Simulation summary

BaFO<sub>2</sub>Sb in Cmcm by r2SCAN → F-site V<sub>zz</sub> -0.70 ×10²¹ V/m², η<sub>Q</sub>(F) 0.34
C10H10N4OS in P-1 by r2SCAN+rVV10 → O-site V<sub>zz</sub> 14.3 ×10²¹ V/m², η<sub>Q</sub>(O) 0.58, unsigned quadrupole coupling constant (QCC) of O 8.87 MHz, highest ν<sub>NQR</sub>(O) 2.52 MHz, S-site V<sub>zz</sub> 22.4 ×10²¹ V/m², η<sub>Q</sub>(S) 0.46
Fr<sub>5</sub>KBr<sub>6</sub> (francium potassium bromide) in C2/m by r2SCAN+rVV10 → K-site V<sub>zz</sub> 0.22 ×10²¹ V/m², η<sub>Q</sub>(K) 0.19, unsigned quadrupole coupling constant (QCC) of K 0.326 MHz, highest ν<sub>NQR</sub>(K) 0.164 MHz
AsLa<sub>6</sub>Se<sub>3</sub>Sn<sub>2</sub> in C2/m by r2SCAN+rVV10 → As-site V<sub>zz</sub> 1.92 ×10²¹ V/m², η<sub>Q</sub>(As) 0.60, unsigned quadrupole coupling constant (QCC) of As 14.4 MHz, highest ν<sub>NQR</sub>(As) 7.64 MHz
La<sub>2</sub>Ir<sub>3</sub>ZnSn<sub>4</sub> intermetallic in P-4m2 by r2SCAN → La-site V<sub>zz</sub> 6.82 ×10²¹ V/m², η<sub>Q</sub>(La) 0.61, unsigned quadrupole coupling constant (QCC) of La 34.0 MHz, highest ν<sub>NQR</sub>(La) 7.00 MHz, Zn-site V<sub>zz</sub> -0.94 ×10²¹ V/m², η<sub>Q</sub>(Zn) 0.00
Ti<sub>3</sub>CoPt intermetallic in P2<sub>1</sub>/m by r2SCAN → Co-site V<sub>zz</sub> 3.36 ×10²¹ V/m², η<sub>Q</sub>(Co) 0.67, unsigned quadrupole coupling constant (QCC) of Co 34.1 MHz, highest ν<sub>NQR</sub>(Co) 6.96 MHz
YTiP (yttrium titanium phosphide) in Pnma by r2SCAN → Y-site V<sub>zz</sub> -1.65 ×10²¹ V/m², η<sub>Q</sub>(Y) 0.18, Ti-site V<sub>zz</sub> -1.31 ×10²¹ V/m², η<sub>Q</sub>(Ti) 0.52, unsigned quadrupole coupling constant (QCC) of Ti 7.85 MHz, highest ν<sub>NQR</sub>(Ti) 1.64 MHz
Ba2FeInO6 in Fm-3m by r2SCAN+U → Ba-site V<sub>zz</sub> 0.00 ×10²¹ V/m², Fe-site V<sub>zz</sub> 0.00 ×10²¹ V/m², In-site V<sub>zz</sub> 0.00 ×10²¹ V/m², O-site V<sub>zz</sub> 13.6 ×10²¹ V/m², η<sub>Q</sub>(O) 0.00, unsigned quadrupole coupling constant (QCC) of O 8.42 MHz
CaMg<sub>6</sub>VO<sub>8</sub> (calcium magnesium vanadium oxide) in P4/mmm by r2SCAN+U → Ca-site V<sub>zz</sub> 3.86 ×10²¹ V/m², η<sub>Q</sub>(Ca) 0.00, unsigned quadrupole coupling constant (QCC) of Ca 3.81 MHz, highest ν<sub>NQR</sub>(Ca) 0.816 MHz, V-site V<sub>zz</sub> 0.22 ×10²¹ V/m², η<sub>Q</sub>(V) 0.00
Rb<sub>3</sub>K<sub>2</sub>TlF<sub>6</sub> (rubidium potassium thallium fluoride) in C2/m by r2SCAN → K-site V<sub>zz</sub> 0.67 ×10²¹ V/m², η<sub>Q</sub>(K) 0.02, unsigned quadrupole coupling constant (QCC) of K 0.977 MHz, highest ν<sub>NQR</sub>(K) 0.488 MHz, Tl-site V<sub>zz</sub> 2.55 ×10²¹ V/m², η<sub>Q</sub>(Tl) 0.54
Y2Rh2Si3 in Cmcm by r2SCAN → Rh-site V<sub>zz</sub> -7.04 ×10²¹ V/m², η<sub>Q</sub>(Rh) 0.35
Y<sub>2</sub>RuIr intermetallic in P4/mmm by r2SCAN → Y-site V<sub>zz</sub> 0.28 ×10²¹ V/m², η<sub>Q</sub>(Y) 0.00, Ru-site V<sub>zz</sub> 1.88 ×10²¹ V/m², η<sub>Q</sub>(Ru) 0.00, unsigned quadrupole coupling constant (QCC) of Ru 21.0 MHz, highest ν<sub>NQR</sub>(Ru) 6.29 MHz
O<sub>12</sub>P<sub>3</sub>Sr<sub>2</sub>V in C2/c by r2SCAN → Sr-site V<sub>zz</sub> 6.74 ×10²¹ V/m², η<sub>Q</sub>(Sr) 0.69, unsigned quadrupole coupling constant (QCC) of Sr 49.7 MHz, highest ν<sub>NQR</sub>(Sr) 7.95 MHz, V-site V<sub>zz</sub> 4.08 ×10²¹ V/m², η<sub>Q</sub>(V) 0.79
FrInO<sub>8</sub>Se<sub>2</sub> in P-3 by r2SCAN → Fr-site V<sub>zz</sub> 14.1 ×10²¹ V/m², η<sub>Q</sub>(Fr) 0.00, In-site V<sub>zz</sub> -1.67 ×10²¹ V/m², η<sub>Q</sub>(In) 0.00, unsigned quadrupole coupling constant (QCC) of In 31.1 MHz, highest ν<sub>NQR</sub>(In) 5.18 MHz
SrCe3Ti4O12 in Pm by r2SCAN+U → Sr-site V<sub>zz</sub> -4.98 ×10²¹ V/m², η<sub>Q</sub>(Sr) 0.77, unsigned quadrupole coupling constant (QCC) of Sr 36.7 MHz, highest ν<sub>NQR</sub>(Sr) 5.81 MHz
Ba<sub>2</sub>SrMgO (barium strontium magnesium oxide) in P4/mmm by r2SCAN+rVV10 → O-site V<sub>zz</sub> -0.79 ×10²¹ V/m², η<sub>Q</sub>(O) 0.00, unsigned quadrupole coupling constant (QCC) of O 0.491 MHz, highest ν<sub>NQR</sub>(O) 0.147 MHz